Computed values

Crystal; Symmetry; Method; Remark; Result; measured
KSr2F6; Immm; r2SCAN; -; calculated band gap 1.01 eV; -
triclinic NbAg₂RbBr₈; P1̄; r²SCAN+rVV10; -; "hole mass (at 21° from [1−1−1]) 0.51 m_e; hole mass (along [11−1]) 2.8 m_e; hole mass (at 22° from [1−11]) 8.5 m_e"; -
orthorhombic Pd₂MnTe₂; Ibam; r2SCAN; -; states at the Fermi level 0.37 per eV per atom; -
monoclinic C₁₁H₁₃ClF₃N₃O₄S₃; Cc; r²SCAN+rVV10; -; "nearest neighbours (H–N) 1.01 Å; nearest neighbours (C–H) 1.08 Å; nearest neighbours (C–N) 1.34 Å; nearest neighbours (C–F) 1.35 Å; nearest neighbours (C–C) 1.37 Å; nearest neighbours (O–S) 1.43 Å"; -
rhombohedral MoMg₃O₆; R3̄; r2SCAN; -; "electron density of states mass 8.7 m_e; effective density of conduction states at 300 K 6.4e+20 per cm³; distance to the next conduction band 0.00 eV; hole mass 6.7 m_e; hole density of states mass 9.1 m_e; effective density of valence states at 300 K 6.9e+20 per cm³"; -
hexagonal WO₃; P6/mmm; r²SCAN shifted to the HSE06 gap; -; "refractive index at 589 nm (across c) 2.63; refractive index at 589 nm (along c) 2.79"; WO3 (P21/c): refractive index = 2.5 (single crystal, 298 K, mean of principal indices, modified Chaulnes method), refractive index = 2.3
orthorhombic Ga₆Fe₆Dy; Immm; r2SCAN; -; "electrons per atom (filled shells, Dy 5d) 2.5; band centre from the Fermi level (filled shells, Dy 5d) -2.80 eV; electrons per atom (filled shells, Fe 3d) 6.8; band centre from the Fermi level (filled shells, Fe 3d) -2.47 eV; electrons per atom (filled shells, Ga 4s) 1.2; band centre from the Fermi level (filled shells, Ga 4s) -6.64 eV"; -
orthorhombic AlZnCu₂Sr; Imm2; r2SCAN; -; resistivity times mean free path along worst axis 21.0 ×10⁻¹⁶ Ω m²; -
rhombohedral In₄BiNaS₈; R3m; r2SCAN; -; r2SCAN gap without the coupling 0.30 eV; -
tetragonal ZrHf₂P₂; P4/mbm; r2SCAN; metallic, and in good metals electrons carry most of the heat; "bulk over shear modulus 1.74; longitudinal sound speed 5.22 km/s; transverse sound speed 2.98 km/s; mean sound speed 3.31 km/s; Debye temperature 380 K; minimum lattice thermal conductivity 0.93 W/(m K)"; -
orthorhombic AlSrB₃O₇; Cmme; r2SCAN; -; distance to the next valence band 0.08 eV; -
triclinic C₁₂H₇Br₃O; P1̄; r²SCAN+rVV10; -; "mean Bader basin volume (C) 10.6 Å³; mean Bader basin volume (H) 6.7 Å³; mean Bader basin volume (O) 14.0 Å³; mean Bader basin volume (Br) 35.7 Å³"; -
Ca2BiTaO6; Cmc21; r²SCAN shifted to the HSE06 gap; -; "refractive index at long wavelengths 1.96; electronic permittivity 3.86; refractive index at 589 nm 2.01; birefringence at long wavelengths 0.086; birefringence at 589 nm 0.095; Abbe number 31"; -
tetragonal TiZnCu₂S₄; I4̄2m; r2SCAN; -; "quadrupole coupling size (Zn) 3.20 MHz; highest NQR line (Zn) 0.960 MHz; field gradient Vzz (Ti) 1.13 ×10²¹ V/m²; field gradient's asymmetry (Ti) 0.00; quadrupole coupling size (Ti) 6.74 MHz; highest NQR line (Ti) 1.44 MHz"; -
tetragonal TaCu₂NaSe₄; P4̄2m; r²SCAN+rVV10; -; "mean Bader charge (Na) 0.86 e; mean Bader charge (Cu) 0.35 e; mean Bader charge (Ta) 1.71 e; mean Bader charge (Se) -0.81 e"; -
orthorhombic ZnRhMg; Amm2; r2SCAN; metallic, and in good metals electrons carry most of the heat; "bulk over shear modulus 2.08; longitudinal sound speed 5.22 km/s; transverse sound speed 2.83 km/s; mean sound speed 3.16 km/s; Debye temperature 385 K; minimum lattice thermal conductivity 1.0 W/(m K)"; -
monoclinic VNbSe₄; P2/m; r²SCAN+rVV10; -; states at the Fermi level 0.25 per eV per atom; -
rhombohedral GaPd₄Sc₂Y; R3̄m; r2SCAN; -; "reflectance (450 nm) 39 %; reflectance (550 nm) 45 %; reflectance (633 nm) 56 %; reflectance (650 nm) 58 %"; -
orthorhombic RuMg₂La; Cmcm; r2SCAN; -; "shear modulus 22.1 GPa; Young's modulus 57.5 GPa; Poisson ratio 0.30; density 5.14 g/cm³; hydrostatic bulk modulus 48.7 GPa; universal anisotropy index 1.1"; -
FeNi3Rh; Cmcm; r2SCAN; -; "magnetisation 1.22 T; spin polarisation at Fermi level -65 %"; -
orthorhombic Ba₂YC₂O₆F₃; Pbcn; r2SCAN; -; "mean Bader basin volume (Ba) 23.6 Å³; mean Bader basin volume (Y) 11.8 Å³; mean Bader basin volume (C) 3.1 Å³; mean Bader basin volume (O) 14.2 Å³; mean Bader basin volume (F) 14.7 Å³"; -
cubic Nb₃Ti; Fm3̄m; r2SCAN; -; "interband ε2 (3 eV) 18; interband ε2 (5 eV) 13"; -
monoclinic CuLaTe₂; P2₁/c; r²SCAN+rVV10 shifted to the HSE06 gap; -; "refractive index at long wavelengths 3.32; electronic permittivity 11.0; refractive index at 589 nm 4.06; birefringence at long wavelengths 0.180; birefringence at 589 nm 0.405; onset of direct absorption at 1 per μm 1.29 eV"; -
Hf3Cu4Si6; I4/mmm; r2SCAN; -; "shear modulus 93.8 GPa; Young's modulus 232 GPa; Poisson ratio 0.24; density 8.38 g/cm³; hydrostatic bulk modulus 146 GPa; universal anisotropy index 0.30"; -
cubic NpGaBa₂O₆; Fm3̄m; r2SCAN; -; "nearest neighbours (Ga–O) 2.02 Å; nearest neighbours (Np–O) 2.14 Å; nearest neighbours (Ba–O) 2.94 Å"; -
Ba3GdTiS6; R-3c; HSE06; -; calculated least direct gap 2.11 eV; -
monoclinic AlGaY; C2/m; r2SCAN; -; elastic constant (C46) 0.3 GPa; -
triclinic Zn₈Cu₂Mn; P1̄; r2SCAN; -; "mean Bader charge (Mn) 0.43 e; mean Bader charge (Cu) -0.23 e; mean Bader charge (Zn) 0.00 e"; -
Sc3Zr3PdTe2; P-62m; r2SCAN; -; "quadrupole coupling size (Zr) 22.2 MHz; highest NQR line (Zr) 6.04 MHz; field gradient Vzz (Pd) 17.8 ×10²¹ V/m²; field gradient's asymmetry (Pd) 0.00; quadrupole coupling size (Pd) 285 MHz; highest NQR line (Pd) 85.4 MHz"; -
CaMg4Pd; Pmma; r2SCAN; -; "quadrupole coupling size (Pd) 43.5 MHz; highest NQR line (Pd) 12.8 MHz"; -
triclinic ReCO₄N₃H₆; P1̄; r²SCAN+rVV10; -; "energy above hull 21 meV/atom; cohesive energy 4.56 eV/atom; density 3.47 g/cm³; formation energy with spin-orbit coupling -0.851 eV/atom"; -
tetragonal YLa₄Ca; P4/mmm; r2SCAN; metallic, and in good metals electrons carry most of the heat; "bulk over shear modulus 1.59; longitudinal sound speed 2.97 km/s; transverse sound speed 1.74 km/s; mean sound speed 1.93 km/s; Debye temperature 170 K; minimum lattice thermal conductivity 0.32 W/(m K)"; -